Simulation summary

formula & space group & system & functional & remark & result \\
\hline
CuBi$_{2}$ & #140 & Ni$_{Cu}$, 1 in every 8 substituted & DFT (PBEsol) & - & a-axis length 7.060 angstrom; c lattice constant 5.587 angstrom; average bond length at the dopant site (10 nearest neighbors) 2.901 angstrom; per-atom volume change ΔV/V$_{0}$ -0.687 % \\
IGZO (InGaZnO$_{4}$) & #160 & V$_{Zn}$[0], relative to the pure elements, supercell of 28 atoms & DFT (PBEsol) & - & formation energy 6.1 eV \\
Ni$_{2}$ZnGa & #123 & (110) face, slab thickness = 8.1 Å & DFT (PBE) & doubtful: it includes the strain energy of another functional's geometry & surface energy σ 1.1 J/m² \\
MnPtS$_{4}$ & - & two-dimensional (2D) nanosheet & WC & - & ionization energy 6.2 eV \\
TaSi$_{5}$C$_{6}$ & #156 & Si$_{Ta}$[0], relative to the pure elements, supercell of 48 atoms & DFT (PBEsol) & doubtful: it includes the strain energy of another functional's geometry & formation energy -0.4 eV \\
In$_{3}$Te$_{4}$ & #166 & P$_{Te}$ (3-fold site), 1 in every 16 substituted & PET-OMat-S (machine-learned potential) & doubtful: it includes the strain energy of another functional's geometry & substitutional energy 1.0 eV \\
YTiGe & #129 & (100) face, slab thickness = 6.0 Å & DFT (LDA) & - & vacuum work function 3.7 eV \\
rock-salt scandium monosulfide & #225 & V$_{S}$[0], 32-atom supercell, S-rich conditions & MACE-MPA-0 (machine-learned potential) & - & formation energy 3.8 eV \\